First-principles data

* monoclinic Ga$_2$O$_3$, Hf$_{Ga}$–H$_{i}$ complex, ground-state structure at each charge state q: r²SCAN (remark: the pair may not be bound; not checked against measurements) (2+/0) thermodynamic transition level above the valence band edge 2.92 eV, dε(+2/0)/dP, referenced to the VBM 3 meV/GPa, d[E$_C$ − ε(+2/0)]/dP 42 meV/GPa
* HfZrO4 (Pc), La on Zr's site next to N on O's site, an ordered alloy, in its lowest form at each charge: HSE06 (remark: its two charges lie on unlike sites or axes; not checked against measurements) (+/0) thermodynamic transition level above the valence band edge 1.93 eV, dε(+1/0)/dP, referenced to the VBM -31 meV/GPa, d[E$_C$ − ε(+1/0)]/dP 42 meV/GPa
* one extra Co atom in phosphosilicate glass whose P:Si atomic ratio is 1:8, average of the lowest-energy sites of the cells: r²SCAN+rVV10 on r²SCAN geometries (remark: not checked against measurements; the glass is a bond-switching model) (2+/+) thermodynamic transition level above the valence band edge 2.01 eV, (+/0) thermodynamic transition level above the valence band edge 3.38 eV, (0/-) thermodynamic transition level above the valence band edge 4.26 eV
* monoclinic ZrO$_2$ (P2$_1$/c), point defect N$_{i}$, M$_{tot}$ = 1 μ_B at q = 0, M$_{tot}$ = 0 μ_B at q = -1, metastable state at q = 0: DD-r²SCAN (remark: one charge is never the lowest (negative U)) (0/-) thermodynamic transition level above the valence band edge 2.90 eV, (0/-) thermodynamic transition level below the conduction band edge 3.12 eV
* InAl7N8 (Cm), Bi on Al's site, an ordered alloy, on the 2a site with 4 N neighbours at a mean 1.91 Å: HSE06 (remark: spin-orbit coupling matters here, and is left out; a charge may not be stable; the host's gap may be too narrow) (0/-) thermodynamic transition level above the valence band edge 4.43 eV, (0/-) thermodynamic transition level below the conduction band edge 0.11 eV
* stibnite Sb$_2$S$_3$, point defect I$_{S}$, Wyckoff 4c, CN = 3 (Sb), d$_{avg}$ = 2.63 Å: r²SCAN+rVV10 with HSE06 band edges (remark: this method missed its lab check) (+/-) thermodynamic transition level above the valence band edge 1.37 eV, (+/-) thermodynamic transition level below the conduction band edge 0.46 eV
* theta-Al2O3 (C2/m), Si on Al's site, on the Al site with 4 O neighbours at a mean 1.77 Å, net spin 0 μB at charge +1 and 1 μB at charge 0: HISS (remark: one charge is never the lowest (negative U); this method missed its lab check) (+/0) thermodynamic transition level above the valence band edge 7.11 eV, (+/0) thermodynamic transition level below the conduction band edge 0.73 eV
* ordered In$_{0.5}$Al$_{0.5}$P (P$\bar{4}$m2), point defect Bi$_{In}$: r²SCAN with HSE06 band edges (remark: spin-orbit coupling matters here, and is left out) (2+/+) thermodynamic transition level above the valence band edge 0.38 eV, (2+/+) thermodynamic transition level below the conduction band edge 1.89 eV, (+/0) thermodynamic transition level above the valence band edge 0.95 eV, (+/0) thermodynamic transition level below the conduction band edge 1.31 eV
* Si, Se$_{Si}$–Se$_{Si}$ complex, ground-state structure at each charge state q: DD-r²SCAN (2+/+) thermodynamic transition level above the valence band edge 0.66 eV, dε(+2/+1)/dP, referenced to the VBM -8 meV/GPa, d[E$_C$ − ε(+2/+1)]/dP -9 meV/GPa
* wurtzite GaN (P63mc), Sc on Ga's site next to interstitial F, net spin 1 μB at charge 0 and 0 μB at charge -1: r²SCAN (remark: one charge is never the lowest (negative U); this method missed its lab check) (0/-) thermodynamic transition level above the valence band edge 0.02 eV, (0/-) thermodynamic transition level below the conduction band edge 2.35 eV
* MgO, Ga$_{Mg}$–N$_{O}$ complex, ground-state structure at each charge state q: DD-r²SCAN (remark: not checked against measurements) (+/0) thermodynamic transition level above the valence band edge 2.80 eV, dε(+1/0)/dP, referenced to the VBM -2 meV/GPa, d[E$_C$ − ε(+1/0)]/dP 67 meV/GPa
* ordered In$_{0.25}$Al$_{0.75}$As (P$\bar{4}$3m), point defect Sn$_{Al}$, ordered alloy: DD-RSH-CAM (remark: a lower state may be missing; a charge may not be stable; this method missed its lab check) (+/0) thermodynamic transition level above the valence band edge 2.01 eV, (+/0) thermodynamic transition level below the conduction band edge 0.25 eV, (0/-) thermodynamic transition level above the valence band edge 2.11 eV, (0/-) thermodynamic transition level below the conduction band edge 0.14 eV
* HfO2 (Pca21), interstitial O, net spin 1 μB at charge -1 and 0 μB at charge -2: HISS (remark: one charge is never the lowest (negative U); this method missed its lab check) (-/2-) thermodynamic transition level above the valence band edge 2.34 eV, (-/2-) thermodynamic transition level below the conduction band edge 4.63 eV
* ZrPbO$_3$ (Pbam), point defect Cr$_{Pb}$, site 4g, CN = 4 (O), d$_{avg}$ = 2.50 Å: r²SCAN with HSE06 band edges (remark: not converged with the cell's size; less sure for a partly filled d or f shell; the host's gap is unsure; this method missed its lab check) (0/2-) thermodynamic transition level above the valence band edge 3.52 eV, (0/2-) thermodynamic transition level below the conduction band edge 0.33 eV
* ordered Ga$_{0.5}$Al$_{0.5}$Sb (P$\bar{4}$m2), point defect Si$_{Sb}$, ordered alloy: r²SCAN+rVV10 with HSE06 band edges + a hydrogenic model with r²SCAN's band mass (remark: spin-orbit coupling matters here, and is left out; this method missed its lab check) (0/-) thermodynamic transition level above the valence band edge 0.02 eV, (0/-) thermodynamic transition level below the conduction band edge 1.07 eV
* ordered AlSb$_{0.5}$As$_{0.5}$ (P$\bar{4}$m2), point defect B$_{As}$, ordered alloy: DD-RSH-CAM (remark: spin-orbit coupling matters here, and is left out; may be too deep) (0/-) thermodynamic transition level above the valence band edge 0.30 eV, (0/-) thermodynamic transition level below the conduction band edge 1.12 eV, (-/2-) thermodynamic transition level above the valence band edge 0.57 eV, (-/2-) thermodynamic transition level below the conduction band edge 0.85 eV
* 4H-SiC (P63mc), vanadium (V, which isn't a vacancy) on Si's site next to a vacancy of Si, on the hexagonal site of Si and the quasi-cubic site of Si, net spin 2 μB at charge -1 and 1 μB at charge -2: DD-r²SCAN (remark: the spin is unsure) (-/2-) thermodynamic transition level above the valence band edge 2.47 eV, (-/2-) thermodynamic transition level below the conduction band edge 1.03 eV
* adsorbed Co atom (Co_ad) on free-standing monolayer 1T-HfS$_2$: HSE06 (remark: a shallow level, mostly set by the cell's size; depends on the cell's size; such values missed their lab check) (+/0) thermodynamic transition level above the valence band edge 1.89 eV, (+/0) thermodynamic transition level below the conduction band edge 0.29 eV, defect level ε(+1/0) with respect to the vacuum level -5.17 eV
* Cr_Mo + H adatom pair in a suspended 2H-MoSe$_2$ monolayer: r²SCAN+rVV10 (remark: the same atoms are lower as another defect; such values missed their lab check) (-/2-) thermodynamic transition level above the valence band edge 2.17 eV, (-/2-) thermodynamic transition level below the conduction band edge -0.60 eV, defect level ε(-1/-2) with respect to the vacuum level -3.41 eV
* rhombohedral MoS$_2$, point defect K$_{Mo}$: HSE06 (-/2-) thermodynamic transition level above the valence band edge 0.69 eV, (-/2-) thermodynamic transition level below the conduction band edge 0.61 eV
* tetragonal rutile SnO$_2$, point defect Y$_{Sn}$, net magnetization 1 μB (q = 0), 0 μB (q = -1): DD-r²SCAN (0/-) thermodynamic transition level above the valence band edge 1.19 eV, (0/-) thermodynamic transition level below the conduction band edge 2.80 eV
* B-Nb$_2$O$_5$ (C2/c), point defect B$_{O}$, occupying 8f with 2 Nb neighbours at an average 1.94 Å: G0W0@r²SCAN + r²SCAN relaxation energies (remark: a lower state may be missing; an unsure finite-size correction; the host's gap is unsure; the carriers probably lie mostly on the host's atoms; not converged with the cell's size; not checked against measurements) (5+/4+) thermodynamic transition level above the valence band edge 3.22 eV
* Al7BN8 (Cm), interstitial Ni, an ordered alloy: r²SCAN with HSE06 band edges (remark: a lower state may be missing; less sure for a partly filled d or f shell; a charge may not be stable; the carriers may be the host's own; the host's gap may be too narrow) (-/2-) thermodynamic transition level above the valence band edge 4.87 eV, (-/2-) thermodynamic transition level below the conduction band edge 0.22 eV
* cubic Y$_2$O$_3$, N$_{O}$–Si$_{Y}$ complex, ground-state structure at each charge state q: DD-r²SCAN (remark: not checked against measurements) (+/0) thermodynamic transition level above the valence band edge 3.16 eV, dε(+1/0)/dP, referenced to the VBM -12 meV/GPa, d[E$_C$ − ε(+1/0)]/dP 42 meV/GPa
* LiNbO3-type TaLiO$_3$, point defect Au$_{i}$: HSE06 (remark: a lower state may be missing; spin-orbit coupling matters here, and is left out; a less sure level; less sure for a partly filled d or f shell; the host's gap is unsure; the guest may have taken a host atom's site; this method missed its lab check) (3+/+) thermodynamic transition level above the valence band edge 2.15 eV, (3+/+) thermodynamic transition level below the conduction band edge 3.28 eV
* AlN, point defect C$_{Al}$, net magnetization 0 μB (q = +1), 1 μB (q = 0): r²SCAN (remark: this method missed its lab check) (+/0) thermodynamic transition level above the valence band edge 3.20 eV, (+/0) thermodynamic transition level below the conduction band edge 1.70 eV
* Cu2O (Pn-3m), Mg on Cu's site, net spin 1 μB at charge 0 and 0 μB at charge -1, in a metastable form at charge -1: HSE06 (remark: it has rearranged away from the named sites; one charge would lose its carrier to a band) (0/-) thermodynamic transition level above the valence band edge 2.12 eV, (0/-) thermodynamic transition level below the conduction band edge -0.09 eV
* Si_Sn point defect in suspended monolayer SnO: dielectric-dependent range-separated hybrid r²SCAN (remark: the defect holds the carrier little better than the perfect sheet does; the same atoms are lower as another defect; an unsure charge correction; such values missed their lab check) (-/2-) thermodynamic transition level above the valence band edge 4.66 eV, (-/2-) thermodynamic transition level below the conduction band edge 0.96 eV, defect level ε(-1/-2) with respect to the vacuum level -2.39 eV
* argutite (GeO$_2$), point defect N$_{O}$, M$_{tot}$ = 0 μ_B at q = +5, M$_{tot}$ = 1 μ_B at q = +4, metastable state at q = +5: HISS (remark: it has rearranged away from the named sites; the same atoms are lower as another defect; an unsure charge correction; this method missed its lab check) (5+/4+) thermodynamic transition level above the valence band edge 0.56 eV, (5+/4+) thermodynamic transition level below the conduction band edge 4.48 eV
* GaInZnO$_4$ (R3m), point defect Na$_{Zn}$: DD-RSH-CAM (remark: the carriers may be the host's own; a charge may not be stable; the host's gap may be too wide; this method missed its lab check) (+/0) thermodynamic transition level above the valence band edge 1.60 eV, (+/0) thermodynamic transition level below the conduction band edge 2.89 eV
* an extra Sb atom in amorphous La2O3, mean over cells' lowest sites: HSE06 on r²SCAN geometries (remark: not checked against measurements; a learned potential made the glass; this method may prefer other sites; charge or spin leaves the guest in some cells; an electronic state is unsure; a charge between them is left out, as it didn't stay on the guest) (5+/3+) thermodynamic transition level above the valence band edge 1.24 eV
* ordered Sc$_{0.125}$Al$_{0.875}$N (Cm), point defect Pd$_{i}$, ordered alloy: HSE06 (remark: a lower state may be missing; not converged with the cell's size; less sure for a partly filled d or f shell; the host's gap may be too narrow; this method missed its lab check) (+/0) thermodynamic transition level above the valence band edge 1.73 eV, (+/0) thermodynamic transition level below the conduction band edge 3.62 eV